According to r2SCAN+rVV10, Sr2AgBiS4 (No. 10) has a formation energy of -1.34 eV/atom.